At the ωB97M-V//ωB97X-D3(BJ) level, electron-impact dissociative attachment of ReO3Cl gas forming ReO2Cl and O⁻ (remark: not checked against measurements) shows a thermodynamic threshold energy at 0 K of 4.20 eV.

At the ωB97X-D3(BJ) level, gaseous InMe(OMe)2 (name: dimethoxo(methyl)indium) shows a zero-point energy correction of 3.227 eV.